DFT results

Formula & Symmetry & Theory & Average volume per atom [A^3/atom] \\
\hline
VFeGa & I4mm & MACE-MPA-0 (machine-learned potential) & 12.7 \\